Within r2SCAN+rVV10, a surface Al atom (bonded to 3 O, and to N of the adsorbate; 0.3 Å above the adsorbate-free surface's top heavy atom) beside intact adsorbed HNMe2 on bare α-Al2O3(0001) (coverage 0.73 per nm²) is found to have a bond length Al-O of 1.72 Å and a bond length Al-N (to the adsorbate) of 1.96 Å.